When the reactant complex of the gas-phase oxidative addition PtCl2(CO) + PH3 → PtH(PH2)Cl2(CO) (singlet) is calculated with ωB97X-D3(BJ), the d(P–H) for the bond broken by the reaction is 1.40 Å, the P-H MBO (bond broken on reaction) is 0.94, the r(Pt–P) for the bond made in the reaction is 2.24 Å, the Mayer bond order (MBO) of the Pt–P bond created during the reaction is 0.92, the r(Pt–H) for the bond made in the reaction is 3.10 Å and the Mayer bond order (MBO) of the Pt–H bond created during the reaction is 0.00.